formula; symmetry; system; method; remark; result; lab value
Ba2CuWO6; Fm-3m; +3.6% shear strain between [110] and [001]; GGA-PBEsol; doubtful; "DOS within ~0.2 eV of E_F 0.211 states/eV per atom; highest spin moment of any atom 0.610 μ_B; strain energy 4.325 meV per atom"; -
zinc blende CuI; -; -; r2SCAN meta-GGA; -; electron effective mass 0.18 m_e; electron mass = 0.33 m_e (weighted average over directions)
InSe; -; two-dimensional (2D) nanosheet, +1.5% biaxial strain in its plane; GGA-PBEsol; -; CBM depth below vacuum 4.5 eV; -
ordered W0.125Mo0.875; P2/m; +0.8% biaxial strain in the (100) plane; MACE-MPA-0 (machine-learned potential); -; cell volume per atom 16 Å3/atom; -